Calculated properties

[r2SCAN+rVV10 with independent particles and HSE06's gap, where absorption reaches 1 per μm] W15Te6Se10S14 (P-6), gap: HSE06, wavelength: 589, thickness: 500: photon energy at α = 1 × 10⁴ cm⁻¹ = 1.08 eV
[r2SCAN+U with independent particles and G0W0's gap, where absorption reaches 1 per μm] rhombohedral bismuth chromite (R3c), gap: G0W0, wavelength: 193, thickness: 500 (remark: by direct transitions alone, 0.16 eV above the indirect gap): photon energy at α = 1 × 10⁴ cm⁻¹ = 3.01 eV
[r2SCAN with independent particles and HSE06's gap, where absorption reaches 1 per μm] GaO (Pbca): photon energy at α = 1 × 10⁴ cm⁻¹ = 3.13 eV
[r2SCAN with independent particles and HSE06's gap, where absorption reaches 1 per μm] orthorhombic Mg2AsN3 (Cmc2_1) (remark: by direct transitions alone, 0.19 eV above the indirect gap): photon energy at α = 1 × 10⁴ cm⁻¹ = 4.35 eV
[r2SCAN with independent particles and HSE06's gap, where absorption reaches 1 per μm] monoclinic Be3Si6H8F6 (C2) (remark: 0.52 eV above the gap): photon energy at α = 1 × 10⁴ cm⁻¹ = 3.75 eV
[r2SCAN+U with independent particles and HSE06's gap, where absorption reaches 1 per μm] orthorhombic iron tetrafluoride (Fdd2), gap: HSE06, wavelength: 193, thickness: 500 (remark: by direct transitions alone, 0.14 eV above the indirect gap): photon energy at α = 1 × 10⁴ cm⁻¹ = 3.50 eV
[r2SCAN+rVV10 with independent particles and HSE06's gap, where absorption reaches 1 per μm] hexagonal Cu2Na2SeS (P-6m2): photon energy at α = 1 × 10⁴ cm⁻¹ = 1.23 eV
[r2SCAN with independent particles and HSE06's gap, where absorption reaches 1 per μm] monoclinic molybdenum(VI) dichloride dioxide (Cc) (remark: by direct transitions alone, 0.22 eV above the indirect gap): photon energy at α = 1 × 10⁴ cm⁻¹ = 3.49 eV
[r2SCAN with independent particles and HSE06's gap, where absorption reaches 1 per μm] rhombohedral indium monoselenide (R3m): photon energy at α = 1 × 10⁴ cm⁻¹ = 1.22 eV
[r2SCAN with independent particles and HSE06's gap, where absorption reaches 1 per μm] monoclinic Li12B2P6O16 (P2_1) (remark: by direct transitions alone, 0.66 eV above the indirect gap): photon energy at α = 1 × 10⁴ cm⁻¹ = 2.60 eV
[r2SCAN+rVV10 with independent particles and HSE06's gap, where absorption reaches 1 per μm] monoclinic Pr6K8Se3S12 (P2) (remark: by direct transitions alone, 0.28 eV above the indirect gap): photon energy at α = 1 × 10⁴ cm⁻¹ = 1.92 eV
[r2SCAN+rVV10 with independent particles and HSE06's gap, where absorption reaches 1 per μm] rhombohedral Mg2TeS (R3m) (remark: 1.07 eV above the gap): photon energy at α = 1 × 10⁴ cm⁻¹ = 3.42 eV